{"compound": "CsInSb4", "space_group": "C2", "system": "temperature: 300", "method": "derived from AMSET without the carriers' screening of phonons (r²SCAN's bands fitted to HSE06's, with spin-orbit coupling), and from the phonons' Boltzmann equation (r²SCAN+rVV10)", "peak figure of merit with electrons at 600 K for the lattice scaled from 300 K": 1.97}
{"compound": "Li2HgSiTe4", "space_group": "I-42m", "system": "temperature: 300", "method": "derived from AMSET without the carriers' screening of phonons (r²SCAN's bands fitted to HSE06's, with spin-orbit coupling), and from the phonons' Boltzmann equation (r²SCAN+rVV10)", "peak figure of merit with electrons at 600 K for the lattice scaled from 300 K": 0.66}
{"compound": "HgSe3", "space_group": "C2", "system": "temperature: 300", "method": "derived from AMSET without the carriers' screening of phonons (r²SCAN's bands fitted to HSE06's, with spin-orbit coupling), and from the phonons' Boltzmann equation (r²SCAN+rVV10)", "peak figure of merit with electrons at 600 K for the lattice scaled from 300 K": 0.87}
{"compound": "BeCdSi2P4", "space_group": "I-4", "method": "derived from AMSET without the carriers' screening of phonons (r²SCAN's bands fitted to HSE06's, with spin-orbit coupling), and from the phonons' Boltzmann equation (r²SCAN)", "peak figure of merit with electrons at 600 K for the lattice scaled from 300 K": 0.23}
{"compound": "Cu2ZnSiSe2S2", "space_group": "C2", "method": "derived from AMSET without the carriers' screening of phonons (r²SCAN's bands fitted to HSE06's, with spin-orbit coupling), and from the phonons' Boltzmann equation (r²SCAN)", "peak figure of merit with electrons at 600 K for the lattice scaled from 300 K": 0.12}
{"compound": "As2Te2Se", "space_group": "P21/c", "system": "temperature: 300", "method": "derived from AMSET without the carriers' screening of phonons (r²SCAN's bands fitted to HSE06's, with spin-orbit coupling), and from the phonons' Boltzmann equation (r²SCAN+rVV10)", "peak figure of merit with electrons at 600 K for the lattice scaled from 300 K": 1.84}
{"compound": "Bi2OSe2", "space_group": "P4/nmm", "system": "temperature: 300", "method": "derived from AMSET without the carriers' screening of phonons (r²SCAN's bands fitted to HSE06's, with spin-orbit coupling), and from the phonons' Boltzmann equation (r²SCAN+rVV10)", "peak figure of merit with electrons at 600 K for the lattice scaled from 300 K": 0.89}
{"compound": "Ge2Te3", "space_group": "P1", "method": "derived from AMSET without the carriers' screening of phonons (r²SCAN's bands fitted to HSE06's, with spin-orbit coupling), and from the phonons' Boltzmann equation (r²SCAN+rVV10)", "peak figure of merit with electrons at 600 K for the lattice scaled from 300 K": 1.21}
{"compound": "kesterite Ag2ZnGeS4", "method": "derived from AMSET without the carriers' screening of phonons (r²SCAN's bands fitted to HSE06's, with spin-orbit coupling), and from the phonons' Boltzmann equation (r²SCAN)", "peak figure of merit with electrons at 600 K for the lattice scaled from 300 K": 0.54}
{"compound": "Tl2InGaTe4", "space_group": "P4/nbm", "system": "temperature: 600, bands: hse06, carriers: electrons, doping: 19", "method": "derived from AMSET without the carriers' screening of phonons (r²SCAN's bands fitted to HSE06's, with spin-orbit coupling), and from the phonons' Boltzmann equation (r²SCAN+rVV10)", "peak figure of merit with electrons at 600 K for the lattice scaled from 300 K": 1.96}
{"compound": "Cu2SiTe2Se", "space_group": "Cmc21", "method": "derived from AMSET without the carriers' screening of phonons (r²SCAN's bands fitted to HSE06's, with spin-orbit coupling), and from the phonons' Boltzmann equation (r²SCAN)", "peak figure of merit with electrons at 600 K for the lattice scaled from 300 K": 0.46}
{"compound": "KNaAl2Bi2Sb6", "space_group": "Pmn21", "system": "temperature: 300", "method": "derived from AMSET without the carriers' screening of phonons (r²SCAN's bands fitted to HSE06's, with spin-orbit coupling), and from the phonons' Boltzmann equation (r²SCAN+rVV10)", "peak figure of merit with electrons at 600 K for the lattice scaled from 300 K": 1.71}